Computed values

- uncharged aqueous species [Hf(C2H4NO2)2(OH)2(H2O)], pentagonal bipyramidal, singlet, ligand bound by 2 amine N and 2 carboxyl O; ligand, in any protonation state: glycinate: B3LYP-D4/C-PCM with 12 explicit outer waters average Hf–O(carboxyl) bond length 2.179 Å, mean Hf–N_amine distance 2.361 Å, average hafnium–hydroxide bond distance 2.069 Å, mean Hf–O(aqua) distance 2.228 Å, hydrogen-bond number N_HB (donor: solute, acceptor: outer waters) 7, number of hydrogen bonds accepted from outer-sphere water molecules 7
- amorphous In2O3, In atom (with a share of the trapped electrons; neighbours O at 2.12, 2.15, 2.28, 2.28 and 2.44 Å; nearest metal In at 3.09 Å; 2.09 Å from the defect) at an O vacancy (charge 0; the missing O was bonded to 3 In; nearest metals In at 1.7 Å, In at 2.1 Å, In at 2.3 Å, In at 3.3 Å and In at 4.0 Å): HSE06 ΔSCF on r2SCAN geometries (remark: not checked against measurements; a learned potential made the glass; the structure isn't a minimum in HSE06; it may ionize in a larger cell) In 3d BE shift vs. mean In BE of the defect-free film -0.11 eV
- a-InGaZnO4 cooled at a rate of 3 × 10¹² K/s, Zn atom (bonded to 4 O; 2.68 Å from the defect) at an O vacancy holding one H (charge -1; as H on metal; the missing O was bonded to 3 In; nearest metals In at 1.6 Å, In at 2.1 Å, In at 2.2 Å, Ga at 2.9 Å and Ga at 3.5 Å): r2SCAN (remark: such values missed their lab check; a learned potential made the glass; metals trap two of the electrons, and in HSE06 such forms are almost never as stable as charge +1) ⁶⁷Zn quadrupole coupling constant (C_Q) -17.9 MHz, quadrupole asymmetry parameter η 0.31
- reaction CCHCHC* + O* → CCHCC* + OH* on the Mo(110) surface: r2SCAN+rVV10//rev-vdW-DF2 (remark: the same calculation in rev-vdW-DF2 missed its lab check) transition-state energy relative to the separately adsorbed reactants 2.37 eV
- B(NMe2)3 adsorbed on α-cristobalite SiO2(101) with 4.9 single silanols per nm², associative (non-dissociative) adsorption at 0.61 nm⁻²: HSE06-D3//r2SCAN+rVV10 (remark: the same calculation in r2SCAN+rVV10 missed its lab check) E_ad (negative values indicate attraction to the surface) -0.79 eV
- Cu(111) (clean surface), bis(cyclopentadienyl)ruthenium adsorbed on a full inhibitor layer of ethanol (bound by EtOH → C2H5O* + ½ H2; 4.7 per nm²), less one molecule per cell,, in-plane cell area 1.48 nm²: optB88-vdW//r2SCAN+rVV10 (remark: not checked against measurements) energy of molecular adsorption, with negative values meaning bound -0.76 eV
- CH3 adsorbed on Pt(111): RPBE//rev-vdW-DF2 (remark: the same calculation in rev-vdW-DF2 missed its lab check on binding energies) harmonic Gibbs free energy of adsorption at 10 Pa and 200 °C -0.55 eV, harmonic Gibbs free energy of adsorption at 10 Pa and 300 °C -0.33 eV, harmonic Gibbs free energy of adsorption at 10 Pa and 400 °C -0.10 eV
- bare (10-10) surface of wurtzite ZnO, reaction Zn* + 2 CH3SH(g) → Zn vacancy holding 2 H + Zn(SCH3)2(g) at a top Zn atom (originally bonded to 3 O), 1.34 nm² slab cell: r2SCAN+rVV10 (remark: this method missed its lab check on which materials etch) overall reaction energy per removed atom -0.20 eV
- the gas-phase dissociative electron attachment e⁻ + Sn(O)Me2 → SnMe2⁻ + O: B2GP-PLYP-D3(BJ)//ωB97X-D3(BJ) (remark: not checked against measurements) thermochemical reaction threshold ΔE(0 K) 2.96 eV
- baddeleyite-type HfO2, vacancy on the hafnium sublattice, net magnetization 1 μB (q = +1), 0 μB (q = 0): r2SCAN (remark: the same atoms are lower as another defect; such energies were too low in their lab check) vertical emission energy for recombination of a conduction band electron with the defect in charge state +1 3.28 eV
- α-Al2O3 (R-3c), vacancy on the aluminum sublattice complexed with the hydrogen interstitial, charge 0, spin 1, about C1 symmetry, nucleus: Al with 6 O at 1.82 to 1.99 Å, 4.91 Å from the atom with the most spin: r2SCAN on HSE06 geometries (remark: the ground state is unsure) e²qQ/h of ²⁷Al 3.13 MHz, net spin within the atom's Voronoi cell -0.005 electrons
- the gas-phase reaction GeBr4 + H2S → GeBr3(SH) + HBr: ωB97M-V//PBE0-D3(BJ) (remark: not checked against measurements; the barrier from the reactants' complex may be much higher) enthalpy of activation, ΔH‡, at T = 298 K for a single step, with separated reactants as the zero of enthalpy 134.4 kJ mol⁻¹, one-step Gibbs activation energy at 298 K and 1 bar with respect to the free reactants 175 kJ mol⁻¹, one-step Gibbs activation energy at 500 K and 1 bar with respect to the free reactants 203 kJ mol⁻¹, one-step Gibbs activation energy at 700 K and 1 bar with respect to the free reactants 231 kJ mol⁻¹
- aqueous half-reaction [SbOF2(OH)3]²⁻ + 2 H⁺ + 2 e⁻ ⇌ [SbF2(OH)3]²⁻ + H2O: ωB97M-V/C-PCM//B3LYP-D4 with no outer waters (remark: the same calculation in ωB97M-V/SMD missed its lab check) standard electrode potential vs SHE 0.49 V
- monolayer WS2 with an adsorbed Mn_6 cluster, not reacted with the substrate: rev-vdW-DF2 (remark: the same calculation in r2SCAN+rVV10 missed its lab check; the program warned about an electronic state; the flat form isn't level) energy of the heaped or upright form less the flat-lying form -1.73 eV
- rock-salt HfN: rev-vdW-DF2 (remark: not checked against measurements) free energy of formation at 200 °C from solid hafnium and N2 gas at 1 bar, with harmonic phonons -1.624 eV/atom, free energy of formation at 300 °C from solid hafnium and N2 gas at 1 bar, with harmonic phonons -1.576 eV/atom, free energy of formation at 400 °C from solid hafnium and N2 gas at 1 bar, with harmonic phonons -1.530 eV/atom
- adsorbed SiCl on Si-terminated TaSi2(10-12): r2SCAN+rVV10//rev-vdW-DF2 (remark: the same calculation in rev-vdW-DF2 missed its lab check) formation energy relative to SiH4(g), HCl(g) and H2(g) -1.60 eV
- gas-phase dissociative ionization e⁻ + ZrMeF → ZrF⁺ + CH3 + 2 e⁻: ωB97M-V//ωB97X-D3(BJ) (remark: not checked against measurements; a ground state's spin is unsure) thermochemical reaction threshold ΔE(0 K) 9.66 eV
- Ti8C5 (R-3m): rev-vdW-DF2 (remark: not checked against measurements) formation energy per atom -0.80 eV/atom
- wurtzite GaN (P63mc), interstitial Rh, net spin 1 μB at charge +2 and 2 μB at charge +1: r2SCAN (remark: such values missed their lab check) FWHM at 0 K of the luminescence from electron capture by a centre of charge +2 0.40 eV
- gaseous HfCl2(NMe2), name: dichloro(dimethylamido)hafnium: ωB97M-V without VV10//ωB97X-D3(BJ) μ_tot 3.03 D
- H_N at the 180° domain wall parallel to (11-20) in hexagonal wurtzite AlN, a-plane (armchair) inversion domain boundary, q = +2, one defect in every 107 Å² of boundary, no bowing during motion: LDA on r2SCAN+rVV10 geometries (remark: not checked against measurements; uncorrected for its images' field, which can attract the wall) E_b (wall step through the defect, easier direction) 1.623 eV, migration barrier for the domain-wall step through the defect, harder direction 1.623 eV, overall activation energy for the domain wall to cross the defect, easier direction 2.353 eV, ΔE_barrier for the DW to pass the defect, overall, harder direction 2.353 eV
- amorphous phase of In-Ga-Zn-O with 3:1:2 cation stoichiometry, O atom (bonded to 3 In; 2.01 Å from the defect) at interstitial H (charge -1; as a hydroxyl; nearest metals In at 2.6 Å, In at 2.7 Å, In at 3.0 Å, In at 3.0 Å and In at 3.1 Å): r2SCAN (remark: such values missed their lab check; a learned potential made the glass; the structure isn't a minimum in HSE06; it may ionize in a larger cell; metals trap two of the electrons, and in HSE06 such forms are almost never as stable as charge +1; includes a lasting rearrangement of the glass) C_Q(¹⁷O) 2.76 MHz, quadrupole asymmetry parameter η 0.61
- the gas-phase dissociative electron attachment e⁻ + SnF2Cl2 → SnFCl2⁻ + F: ωB97M-V//ωB97X-D3(BJ) (remark: not checked against measurements) thermochemical reaction threshold ΔE(0 K) 0.48 eV
- subsurface interstitial Cl under the Ni/Si-terminated NiSi(111) surface, axes b < a < c, 1.3 Cl atoms/nm², most stable site 2.15 to 4.3 Å deep: rev-vdW-DF2 (remark: a whole plane shifted sideways, so it may depend on the slab's size; metastable, as a structure with a displaced host atom lies over 1 eV lower) maximum host-atom displacement 1.25 Å, deformation energy E_def of the host lattice 5.16 eV
- clean Si-Co-Si trilayer-terminated CoSi2(111), surface Co atom (bonded to 7 Si, and to Si of the adsorbate; 0.4 Å below the adsorbate-free surface's top heavy atom) beside reacted SiH3(NiPr2) (split into C6H16NSi (on Co and Si) and H (on Co and Si)), adsorbed at a surface density of 0.91 × 10¹⁴ per cm²: RPBE ΔSCF on r2SCAN+rVV10 geometries (remark: its lab check passed, but had no case like this; its calibration, in a metal, may not carry over; other products may be lower) Co 2p3/2 core-electron binding energy (CEBE) from E_F on a scale anchored to one measured line 778.71 eV
- pair of neutral As and Sn atoms in vacuum, pair potential normalized to the Coulomb repulsion of the bare nuclei, lowest electronic state obtained: scalar-relativistic r2SCAN (remark: not checked against measurements) φ(r = 0.3 Å) 0.126, φ(r = 0.35 Å) 0.0988, φ(r = 0.4 Å) 0.0799, φ(r = 0.45 Å) 0.0635, φ(r = 0.5 Å) 0.0505, φ(r = 0.6 Å) 0.0337
- reaction CH3C(O)CHCHCHCH* + O* → CH3C(O)CHCHCHC* + OH* on the Ru(0001) surface: rev-vdW-DF2 (remark: this method missed its lab check; close to its periodic image, so may depend on the cell's size) transition-state energy relative to the separately adsorbed reactants 1.42 eV
- amorphous GaZnO_x (Ga/Zn = 1/2), O atom (bonded to 2 Ga and 1 Zn at 1.82 to 2.05 Å), defect-free, melt-quenched sample 2: HSE06 on r2SCAN geometries (remark: such values missed their lab check; a learned potential made the glass; the sign means little, as η is near 1) C_Q(¹⁷O) 5.25 MHz
- BaPdSn3 (I4mm), relaxed using the r2SCAN functional: r2SCAN + spin-orbit coupling ⟨v_F⟩ 8.14 ×10⁵ m/s
- L12 Ni3Si: rev-vdW-DF2 formation energy per atom -0.45 eV/atom; vs measured: formation enthalpy -149.1 kJ/mol (298 K)
- aqueous-phase oxidation of SiH3-SnH3 (a cluster representing SiGeSn) at the Si-Sn bond by the HO2⁻ ion, 3 additional explicit water molecules, 1 M etchant, stepwise oxidation: ωB97M-V/SMD//B3LYP-D4 (remark: this method missed its lab check) Gibbs free energy of the reactant complex relative to the separated reactants at 25 °C 16.8 kJ mol⁻¹, G_rel of the 1st TS (forming Si–O bond, 25 °C, zero at separated reactants) 30.7 kJ mol⁻¹, Gibbs free energy change for forming the intermediate adduct from the separated reactants at 25 °C 18.3 kJ mol⁻¹, relative free energy ΔG of transition state 2 (H transfer accompanying Sn–O formation and rupture of Si–Sn and O–O) at 25 °C with the separated reactants taken as zero 42.1 kJ mol⁻¹, ΔG of the product complex vs. separated reactants (25 °C) -408.5 kJ mol⁻¹
- aluminum and niobium co-doped HfO2, monoclinic P21/c polymorph, 3.12% and 3.12% of cation sites respectively, cell and ions relaxed to zero stress, single Hf30AlNbO64 SQS cell: r2SCAN+rVV10 (remark: not checked against measurements) average high-frequency dielectric constant ε_∞ 4.61